With r2SCAN, we obtain for wurtzite BAs a n(B 2p) per atom summed over filled states of 2.6, a n(As 4s) per atom summed over filled states of 1.3, an occupied As 4s band centre relative to the VBM of -12.64 eV, a n(As 4p) per atom summed over filled states of 3.1 and an occupied As 4p band centre relative to the VBM of -5.18 eV. Calculations on D022 VNi3 in I4/mmm with r2SCAN yield a n(V 3d) per atom summed over filled states of 3.9, an occupied V 3d band center relative to the Fermi level of -2.68 eV, a n(Ni 3d) per atom summed over filled states of 8.8 and an occupied Ni 3d band center relative to the Fermi level of -2.31 eV.